{"compound": "Ba2EuTaO6", "space_group": "R-3", "system": "at 300 K", "method": "DFT (r2SCAN)", "100 × F_cubic/F_harmonic at classical thermal displacements": 16, "percent 4-phonon contribution to τ⁻¹ of heat-carrying phonons": 28, "percentage contribution of tunneling to thermal conductivity": 27}
{"compound": "Ag2MnTeO6", "space_group": "R3", "system": "at 600 K", "method": "r²SCAN+U", "100 × F_cubic/F_harmonic at classical thermal displacements": 21, "percent 4-phonon contribution to τ⁻¹ of heat-carrying phonons": 21, "percentage contribution of tunneling to thermal conductivity": 30}
{"compound": "bixbyite Dy₂O₃", "system": "300 K", "method": "DFT (r2SCAN)", "100 × F_cubic/F_harmonic at classical thermal displacements": 14, "percent 4-phonon contribution to τ⁻¹ of heat-carrying phonons": 2, "percentage contribution of tunneling to thermal conductivity": 6}
{"compound": "ordered In₁.₅Ga₀.₅O₃", "space_group": "Ia3̄, No. 206", "system": "300 K", "method": "DFT (r2SCAN)", "100 × F_cubic/F_harmonic at classical thermal displacements": 15, "percent 4-phonon contribution to τ⁻¹ of heat-carrying phonons": 3, "percentage contribution of tunneling to thermal conductivity": 11}